We ran RPBE on the C11b MoSi2(110) / 7 atomic planes of N-terminated rock-salt TaN(111) / C11b MoSi2(110) junction (listed from the bottom up, matched at 3:7:3 surface cells, strained by up to 3.3%, each crystal's close-packed rows turned from the last one's by 19° then 19°) (remark: the same calculation in r2SCAN missed its lab check; an idealized interface) and found that its work of adhesion between the TaN and the upper MoSi<sub>2</sub> is 0.61 J/m2.
We ran r²SCAN on the interface joining the (111) face of fcc copper to the (100) face of ThSi<sub>2</sub>-type LaSi<sub>2</sub> (bottom-up sequence, lattice matching 22:2 (surface cells), largest strain 2.5%, in-plane rotation of close-packed rows 12° per successive crystal) (remark: this method missed its lab check; an idealized interface) and found that its W<sub>ad</sub> of the Cu/LaSi<sub>2</sub> interface with Cu below is 1.97 J/m2.
We ran PBEsol on the bcc W(110) / fcc Al(111) junction (listed from the bottom up, matched at 14:15 surface cells, strained by up to 1.6%, each crystal's close-packed rows turned from the last one's by 11°) (remark: the same calculation in r2SCAN missed its lab check; an idealized interface) and found that its work of adhesion between bottom W and top Al is 4.15 J/m2.
When the hcp Ru(0001) / Ta-terminated NaCl-structure TaN(111) / hcp Ru(0001) heterostructure, the TaN being 15 atomic planes thick (stack listed bottom to top, 4:3:4 surface unit cells, maximum strain 0.3%, twist between close-packed rows of successive crystals 30° then 30°) is calculated with PBEsol (remark: the same calculation in r2SCAN missed its lab check; an idealized interface; a lower structure may exist), the work of adhesion between the TaN and the upper Ru is 6.05 J/m2.
When the bcc Ta(110) / Al-terminated θ-CuAl2(110) junction (bottom-up sequence, lattice matching 10:4 (surface cells), largest strain 1.4%, in-plane rotation of close-packed rows 3° per successive crystal) is calculated with RPBE (remark: the same calculation in r2SCAN missed its lab check; an idealized interface; a lower structure may exist), the W<sub>ad</sub> of the Ta/CuAl<sub>2</sub> interface with Ta below is 2.59 J/m2.
We ran r²SCAN on the hcp Ru(0001) / N-terminated NaCl-structure TiN(111) / hcp Ru(0001) heterostructure, the TiN being 7 atomic planes thick (stack listed bottom to top, 9:7:9 surface unit cells, maximum strain 1.6%, twist between close-packed rows of successive crystals 19° then 19°) (remark: this method missed its lab check; an idealized interface) and found that its work of adhesion between the TiN and the upper Ru is 2.58 J/m2.
We ran r²SCAN on the bcc Mo(110) / 4 atomic planes of bcc Ta(110) / bcc Mo(110) junction (listed from the bottom up, strained by up to 3.1%, close-packed rows parallel) (remark: this method missed its lab check; an idealized interface) and found that its work of adhesion between the tantalum and the upper molybdenum is 5.99 J/m2.
We ran PBEsol on the coincidence interface of Si-terminated CoSi2(111) with N-terminated wurtzite AlN(000-1) (matched at 9:13 surface cells, rotated by 13.9°, AlN strained by 0.7% and 0.7%) (remark: the same calculation in r2SCAN missed its lab check; an idealized interface; depends a little on the partner's thickness) and found that its W<sub>adh</sub> is 3.56 J/m2.
We ran RPBE on the fcc Cu(111) / 1 atomic plane of bcc Ta(110) / fcc Cu(111) junction (layers named in order from the bottom, domain matching 14:10:14 in surface cells, strain within 2.1%, close-packed rows offset in azimuth by 9° then 9° relative to the preceding layer, two leads crystallographically aligned) (remark: the same calculation in r2SCAN missed its lab check; an idealized interface; a layer is distorted or partly rebuilt; a lower structure may exist) and found that its work of adhesion between the tantalum and the upper copper is 3.23 J/m2.
We ran RPBE on the Ti-terminated rock-salt TiN(111) / CsCl-type RuAl(110) junction (listed from the bottom up, matched at 10:6 surface cells, strained by up to 1.2%, each crystal's close-packed rows turned from the last one's by 19°) (remark: the same calculation in r2SCAN missed its lab check; an idealized interface) and found that its work of adhesion (W<sub>adh</sub>) between the lower TiN slab and the upper RuAl slab is 4.08 J/m2.
We ran PBEsol on the fcc Rh(111)/Ir(111) bimetal junction with fcc Ir (the lowest in energy of 3 small samples, listed from the bottom up, strained by up to 0.6%, close-packed rows parallel, with about 50% of the atoms exchanged at random between the two interfacial planes) (remark: the same calculation in r2SCAN missed its lab check; the mixing is imposed, and needn't be stable) and found that its work of adhesion (W<sub>adh</sub>) between the lower rhodium and upper iridium slabs, including the energy to unmix the interface is 5.30 J/m2.
We ran RPBE on the junction of (111)-oriented fcc iridium with (001)-oriented C49-phase ZrSi<sub>2</sub> (bottom-up sequence, lattice matching 17:4 (surface cells), largest strain 1.6%, in-plane rotation of close-packed rows 11° per successive crystal) (remark: the same calculation in r2SCAN missed its lab check; an idealized interface) and found that its W<sub>ad</sub> of the Ir/ZrSi<sub>2</sub> interface with Ir below is 3.09 J/m2.
When the fcc Cu(001) / Ni-terminated CsCl-type NiAl(001) junction (bottom-up sequence, lattice matching 5:4 (surface cells), largest strain 0.7%, in-plane rotation of close-packed rows 27° per successive crystal) is calculated with r²SCAN (remark: this method missed its lab check; an idealized interface; it has moments that may be an artifact), the W<sub>ad</sub> of the Cu/NiAl interface with Cu below is 2.96 J/m2.
We ran RPBE on the N-terminated NaCl-type TaN(111)/fcc Cu(111) heterostructure (bottom-up sequence, lattice matching 9:13 (surface cells), largest strain 1.2%, in-plane rotation of close-packed rows 14° per successive crystal) (remark: the same calculation in r2SCAN missed its lab check; an idealized interface) and found that its adhesion energy of copper on TaN is 0.25 J/m2.
When the fcc Ir(111)/N-terminated NaCl-type TiN(111) (3 atomic layers)/fcc Ir(111) stack (layers named in order from the bottom, domain matching 16:13:16 in surface cells, strain within 0.5%, close-packed rows offset in azimuth by 14° then 14° relative to the preceding layer, two leads crystallographically aligned) is calculated with RPBE (remark: the same calculation in r2SCAN missed its lab check; an idealized interface), the work of adhesion between the TiN and the upper Ir is 1.76 J/m2.
We ran r²SCAN on the Si-terminated fluorite CoSi2(111) / 4 atomic planes of bcc Ta(110) / Si-terminated fluorite CoSi2(111) junction (layers named in order from the bottom, domain matching 5:8:5 in surface cells, strain within 1%, close-packed rows offset in azimuth by 25° then 25° relative to the preceding layer, two leads crystallographically aligned) (remark: this method missed its lab check; an idealized interface) and found that its W<sub>a</sub>(Ta/top CoSi<sub>2</sub>) is 3.84 J/m2.